We ran HISS on Pt3Al [#187] (in the Au3Al lattice) and found that its calculated band gap is 0.00 eV. When Li2SrSnTe4 [I-42m] is calculated with r²SCAN, the ΔH_f is -1.02 eV/atom. We ran LDA+SOC on SrMgMnPt2 [#119] (remark: not the ground state) and found that its electronic DOS in a window of about ±0.2 eV centered on the Fermi energy is 0.426 states/eV per atom, its largest local spin magnetic moment μ_spin is 3.677 Bohr magnetons and its magnitude of the largest atomic orbital magnetic moment is 0.033 Bohr magnetons. When TaNbCo2Si2 [P-4m2] is calculated with PBEsol, the cell volume per atom is 14.4 Å³/atom. We ran HSE06 on Ti6CSb [#148] and found that its calculated band gap is 0.00 eV. We ran r²SCAN on SnPbGe2 [#26] (ε_biax = -0.8% in the (001) plane) (remark: without LO-TO splitting) and found that its highest phonon wavenumber at q = 0 (without LO–TO splitting) is 229 cm^-1. We ran r²SCAN on CuGaCl4 [#82] (remark: doubtful: two programs disagree under PBEsol) and found that its m_h* (harmonic average over directions) is 5.439 m₀. When La2CuGe [#225] is calculated with PBEsol, the lowest zone-centre optic mode frequency (negative when imaginary) is 55.16 cm^-1.